compound; system; theory; remark; result
O vacancy that has trapped two H in amorphous In–Ga–Zn oxide of composition In:Ga:Zn = 1:1:4; averaged over sites; HISS; "a learned potential made the glass; not checked against measurements"; "smallest single-jump barrier from two H on metal atoms to one on a metal and one in an OH group in the 0 charge state 1.77 eV; lowest saddle-point energy relative to the initial site for one H hop between metals, q = 0 0.83 eV"
interstitial H in amorphous In-Ga-Zn oxide (In:Ga:Zn = 2:3:1); mean over 4 sites with 2 In around the site; HSE06; "a learned potential made the glass; not checked against measurements; in r2SCAN it would probably ionise first at some sites"; lowest saddle-point energy relative to the initial site for one H hop between metals, q = -1 1.08 eV
hydrogen interstitial in melt-quenched amorphous InGaZnO4 (270 K/ps); averaged over sites; DD-PBE0; "a learned potential made the glass; not checked against measurements; only 14 of 32 sites gave a value; in r2SCAN it would probably ionise first at some sites; a larger cell would probably lower r2SCAN's barrier at some sites"; easiest single-hop barrier for conversion of metal-bound hydrogen to hydroxyl, charge state -1 1.14 eV
an interstitial H2 molecule in amorphous In-Ga-Zn oxide (In:Ga:Zn = 2:2:1); mean over sites beside voids; HSE06; "a learned potential made the glass; not checked against measurements"; "lowest E_m (single H2 hop, q = 0) 0.71 eV; lowest single-step barrier for H2 → M–H + OH (q = 0) 0.70 eV"
interstitial H in amorphous In-Ga-Zn oxide (In:Ga:Zn = 1:2:1); mean over 3 sites with 1 Ga around the site; HSE06; "a learned potential made the glass; not checked against measurements; in r2SCAN it would probably ionise first at some sites; a larger cell would probably lower r2SCAN's barrier at some sites"; easiest single-hop barrier for conversion of metal-bound hydrogen to hydroxyl, charge state -1 1.36 eV
V_O defect in amorphous In-Ga oxide, In/Ga = 1/2; averaged over sites; r2SCAN; "a learned potential made the glass; not checked against measurements"; lowest single-hop vacancy migration barrier, charge +2 0.68 eV
H interstitial in amorphous Ga-Zn-O (Ga:Zn = 2:1); averaged over sites; HSE06; "a learned potential made the glass; not checked against measurements"; "minimum single-hop proton migration barrier to another O, q = +1 0.74 eV; easiest single-hop barrier for conversion of metal-bound hydrogen to hydroxyl, charge state -1 1.60 eV"
H-occupied O vacancy in amorphous In-Zn oxide with In:Zn = 1:5; average, 3 sites, each with 1 In + 3 Zn around it; HSE06; "a learned potential made the glass; not checked against measurements"; lowest saddle-point energy relative to the initial site for one H hop between metals, q = +1 0.55 eV
V_O in a-In-Ga-Zn-O (In:Ga:Zn = 1:1:2); averaged over sites; DD-PBE0; "a learned potential made the glass; not checked against measurements"; lowest single-hop vacancy migration barrier, charge +2 0.71 eV
H interstitial in amorphous In-Ga-O (In:Ga = 2:1); averaged over sites; HSE06 (relaxed in HSE06); "a learned potential made the glass; not checked against measurements"; minimum single-hop proton migration barrier to another O, q = +1 0.74 eV
one H substituting for O in amorphous In-Ga-Zn oxide (In:Ga:Zn = 10:1:1); averaged over sites; HISS; "a learned potential made the glass; not checked against measurements; in r2SCAN it would probably ionise first at some sites"; "easiest single-hop barrier for conversion of metal-bound hydrogen to hydroxyl, charge state +1 1.33 eV; lowest saddle-point energy relative to the initial site for one H hop between metals, q = +1 1.73 eV"
V_O in a-In-Ga-Zn-O (In:Ga:Zn = 1:3:2); averaged over sites; DD-PBE0; "a learned potential made the glass; not checked against measurements"; lowest single-hop vacancy migration barrier, charge +2 0.67 eV
one H substituting for O in amorphous In-Ga-Zn oxide (In:Ga:Zn = 2:1:2); averaged over sites; DD-PBE0; "a learned potential made the glass; not checked against measurements; in r2SCAN it would probably ionise first at some sites"; easiest single-hop barrier for conversion of metal-bound hydrogen to hydroxyl, charge state +1 1.30 eV
H-occupied O vacancy in amorphous In-Zn oxide with In:Zn = 1:1; averaged over sites; HISS; "a learned potential made the glass; not checked against measurements; only 9 of 21 sites gave a value; in r2SCAN it would probably ionise first at some sites"; lowest saddle-point energy relative to the initial site for one H hop between metals, q = +1 1.47 eV
V_O containing one H in a-In2O3; averaged over sites; HISS; "a learned potential made the glass; not checked against measurements; in r2SCAN it would probably ionise first at some sites"; easiest single-hop barrier for conversion of metal-bound hydrogen to hydroxyl, charge state +1 1.45 eV
O vacancy that has trapped two H in amorphous In–Ga–Zn oxide of composition In:Ga:Zn = 4:1:1; averaged over sites; HSE06 (relaxed in HSE06); "a learned potential made the glass; not checked against measurements; in r2SCAN it would probably ionise first at some sites"; lowest saddle-point energy relative to the initial site for one H hop between metals, q = 0 0.91 eV